Relaxed structures from a DFT study of the aqueous cleavage of the Ge-Ge bond of GeH(GeH3)(OH)-GeH3 (a cluster model of germanium) by water (helped by H3PO4); 3 further explicit waters

They can include metastable forms and fragments. Learned potentials proposed many of the starting structures.

The reactants' complex (3 Ge, 19 H, 9 O and 1 P atoms, singlet), relaxed in B3LYP-D4 in a continuum of water:
32
pbc="F F F"
O -0.344 -1.952 -0.616
Ge 1.502 -2.436 -0.724
Ge 2.115 -2.897 1.593
Ge 2.661 -0.617 -1.868
O -1.215 -0.085 -2.086
O 0.622 0.822 1.175
P -0.73 0.39 1.89
O -1.021 -1.068 1.638
O -0.343 0.464 3.445
O -1.835 1.36 1.561
O 0.288 2.027 -1.153
O -1.496 3.614 0.08
O -3.385 0.648 -0.585
H -0.669 -1.21 -1.272
H 1.394 -3.707 -1.591
H 2.313 -1.58 2.359
H 3.437 -3.686 1.575
H 1.019 -3.741 2.266
H 2.967 0.522 -0.884
H 3.985 -1.19 -2.412
H 1.812 -0.093 -3.038
H -2.059 0.145 -1.618
H -0.624 0.679 -1.888
H 0.523 1.26 0.277
H -0.626 -1.617 0.328
H -0.183 1.365 3.773
H 1.059 2.456 -1.554
H -0.33 2.747 -0.858
H -2.331 3.758 -0.391
H -1.665 2.838 0.673
H -2.884 0.877 0.237
H -3.956 -0.093 -0.334

The products' complex (3 Ge, 19 H, 9 O and 1 P atoms, singlet), relaxed in B3LYP-D4 in a continuum of water:
32
pbc="F F F"
O 0.609 0.663 0.342
Ge -0.524 2.108 0.446
Ge -1.626 2.105 2.614
Ge 2.434 -2.982 0.639
O 2.71 0.684 2.045
O -0.833 -2.14 -1.689
P -1.681 -1.969 -0.374
O -2.399 -3.216 -0.036
O -0.697 -1.537 0.779
O -2.692 -0.781 -0.6
O 0.794 -0.229 -2.243
O -0.792 1.779 -3.37
O -1.761 1.624 -0.797
H 1.386 0.711 0.962
H 0.246 3.324 -0.099
H -0.539 2.089 3.701
H -2.502 3.361 2.752
H -2.486 0.835 2.698
H 2.434 -1.852 -0.4
H 3.813 -3.669 0.644
H 1.353 -4.017 0.291
H 2.819 -0.243 2.316
H 2.502 1.156 2.867
H -0.195 -1.375 -1.94
H 2.162 -2.399 2.038
H -0.158 -0.689 0.621
H 0.298 0.461 -2.737
H 0.88 0.142 -1.332
H -1.422 1.539 -4.068
H -0.387 2.61 -3.665
H -1.44 1.748 -1.723
H -2.306 0.159 -0.685

An intermediate (3 Ge, 19 H, 9 O and 1 P atoms, singlet), relaxed in B3LYP-D4 in a continuum of water:
32
pbc="F F F"
O 2.136 2.72 -0.584
Ge 0.279 1.185 -0.076
Ge 1.978 -0.379 0.714
Ge -0.51 2.91 1.446
O 1.267 -0.887 -3.165
O -0.744 -2.464 -0.361
P -1.63 -1.223 -0.85
O -1.362 -1.018 -2.296
O -3.135 -1.599 -0.608
O -1.295 -0.036 0.084
O 2.798 1.404 -2.863
O -3.706 -2.199 1.841
O -1.602 -0.75 2.786
H 2.855 2.673 0.065
H 0.095 1.436 -1.574
H 2.497 -1.287 -0.415
H 1.356 -1.257 1.818
H 3.158 0.414 1.308
H -1.82 2.466 2.123
H -0.755 4.218 0.669
H 0.562 3.163 2.523
H 1.711 -1.545 -2.609
H -3.387 -1.852 0.35
H -0.708 -2.585 0.605
H 0.332 -0.894 -2.849
H 2.486 2.277 -1.402
H 3.706 1.077 -2.944
H 2.227 0.599 -2.944
H -3.606 -3.15 2.003
H -2.948 -1.768 2.315
H -0.796 -1.241 3.009
H -1.438 -0.409 1.881

An intermediate (3 Ge, 19 H, 9 O and 1 P atoms, singlet), relaxed in B3LYP-D4 in a continuum of water:
32
pbc="F F F"
O -0.042 1.903 -1.459
Ge 1.741 1.301 -1.223
Ge 2.31 0.052 -3.237
Ge -1.772 -0.45 -2.692
O -1.14 -1.875 1.885
O -2.095 0.404 1.559
P -1.235 1.617 1.81
O -1.157 2.624 0.692
O 0.235 1.18 2.254
O -1.806 2.297 3.138
O 1.635 0.266 0.263
O 0.385 -2.132 -0.227
O 0.377 -1.135 3.844
H -0.663 1.157 -1.893
H 2.441 2.575 -0.746
H 3.842 -0.028 -3.31
H 1.688 -1.343 -3.115
H 1.74 0.821 -4.436
H -1.893 -0.759 -4.246
H -1.273 -1.92 -2.296
H -3.299 -0.706 -2.331
H -0.512 -1.727 2.675
H -0.555 -2.048 1.078
H -1.577 -0.926 1.73
H -0.51 2.221 -0.583
H -1.391 3.147 3.366
H 1.262 -0.629 0.068
H 0.806 0.842 1.485
H -0.172 -2.045 -1.032
H 0.89 -2.953 -0.342
H 1.278 -1.494 3.865
H 0.462 -0.236 3.458

An intermediate (3 Ge, 19 H, 9 O and 1 P atoms, singlet), relaxed in B3LYP-D4 in a continuum of water:
32
pbc="F F F"
O 0.001 -0.454 -1.495
Ge 1.817 0.113 -1.329
Ge 1.853 2.542 -1.499
Ge -1.789 1.584 -3.176
O 1.374 -2.969 0.825
O -1.136 -1.411 3.235
P -0.974 -0.566 1.933
O -0.941 -1.407 0.686
O 0.321 0.315 2.053
O -2.186 0.409 2.026
O 2.167 -0.384 0.379
O 0.666 -3.229 3.472
O -2.11 2.231 0.219
H -0.649 0.253 -1.924
H 2.535 -0.862 -2.269
H 1.433 2.916 -2.925
H 0.869 3.08 -0.455
H 3.29 2.998 -1.204
H -1.069 1.573 -4.59
H -3.245 1.214 -3.691
H -2.005 3.153 -3.086
H 0.48 -2.61 0.623
H 1.508 -3.718 0.225
H -0.421 -2.138 3.368
H -0.418 -0.816 -0.628
H -2.197 1.135 1.303
H 2.119 -1.366 0.491
H 1.076 0.072 1.414
H 1.052 -3.247 2.562
H 1.39 -2.947 4.054
H -1.849 1.862 -0.655
H -2.96 2.673 0.058

An intermediate (3 Ge, 19 H, 9 O and 1 P atoms, singlet), relaxed in B3LYP-D4 in a continuum of water:
32
pbc="F F F"
O 0.808 0.596 -3.462
Ge 1.966 -0.602 -2.696
Ge 0.787 -2.721 -2.522
Ge -3.184 1.726 2.94
O -0.229 -1.214 1.847
O -1.522 -0.316 -0.161
P -1.235 1.088 -0.594
O -1.296 1.285 -2.146
O 0.194 1.563 -0.098
O -2.235 2.148 -0.058
O 2.189 0.064 -0.982
O 2.051 -1.895 0.931
O 0.364 1.107 2.792
H 1.255 1.399 -3.779
H 3.322 -0.423 -3.393
H 1.646 -3.664 -1.666
H -0.576 -2.468 -1.869
H 0.625 -3.277 -3.944
H -2.003 1.886 4.011
H -4.244 2.59 3.752
H -3.669 0.303 3.456
H 0.672 -1.562 1.481
H -0.78 -0.915 1.032
H -0.003 -0.335 2.324
H -0.47 0.999 -2.674
H -2.587 2.004 0.939
H 2.994 0.604 -0.902
H 0.962 0.984 -0.402
H 2.064 -2.748 0.468
H 2.183 -1.213 0.226
H -0.428 1.473 3.235
H 0.379 1.537 1.914
